AsSBr (P-1) (at p = 2 GPa) was studied in r2SCAN+D3(BJ) (remark: doubtful: it relaxed to a cell whose proportions differ from the given one's by over 8%; without LO-TO splitting), where its highest zone-center phonon frequency equals 357 cm-1.
Within r2SCAN meta-GGA, Y4Au3Li (P4/mmm) (+1.2% isotropic strain within the (001) plane) (remark: without LO-TO splitting) is found to have a highest zone-center phonon frequency of 323 cm-1.
BaGeO3 (R-3) (-0.5% biaxial strain in the (11-20) plane) was studied in r2SCAN meta-GGA (remark: without LO-TO splitting), where its highest zone-center phonon frequency equals 697 cm-1.
B4P3N (Imm2) was studied in r2SCAN+rVV10 (remark: without LO-TO splitting), where its highest zone-center phonon frequency equals 1175 cm-1.
CsCu2BiCl6 (R-3) ([0001] axis strained uniaxially by -3%) was studied in r2SCAN+D4 (remark: without LO-TO splitting), where its highest zone-center phonon frequency equals 276 cm-1.
D03 Cu3Al ([001] axis strained uniaxially by +2%) was studied in AM05 (remark: without LO-TO splitting), where its highest zone-center phonon frequency equals 302 cm-1.
Within DFT (PBEsol), CaZrPbO5 (P-1) ([100] axis strained uniaxially by -1.2%) (remark: without LO-TO splitting) is found to have a highest zone-center phonon frequency of 689 cm-1.
Within r2SCAN meta-GGA, Pb5SSe4 (C2/m) (remark: without LO-TO splitting) is found to have a highest zone-center phonon frequency of 179 cm-1.